Task: estimate the r²SCAN+U result for monoclinic GdTiMoO6 (P21/c, no. 14) (remark: the magnetic order is undecided).
Answer: largest atomic moment 6.87 μB, magnetisation 0.66 T and lead of parallel spins over the best other order -1 meV per magnetic atom

Task: estimate the r2SCAN meta-GGA result for tetragonal UNi2Si2 (I4/mmm, no. 139).
Answer: largest atomic moment 2.13 μB, magnetisation 0.00 T, size of the spin polarisation at Fermi level 0.00 % and lead of parallel spins over the best other order -102 meV per magnetic atom